| Compound | Case | Theory | Remark | Log10 of the uptake rate on H-terminated Si over that on SiO2 (150 °C) |
|---|---|---|---|---|
| H-terminated Si(100)-(2×1) (one H per dimer atom) vs. a-SiO2 (4.1 OH/nm²) | initial uptake of tricarbonyl(trimethylenemethane)ruthenium after the inhibitor acetic acid (100 Pa; a layer with a one-molecule gap in each cell wherever it stays), precursor pressure of 10 Pa | transition-state theory on r2SCAN+rVV10 (no better than guessing on published processes) | this method missed its lab check on sticking probabilities; first steps on ideal surfaces, not a film's selectivity; one patch of a glass that a learned potential made; the reference surface relaxed to a lower form; the slab has a lower form; this approach missed its lab check on selectivity; uptake on H-terminated Si is rough | -2.7 |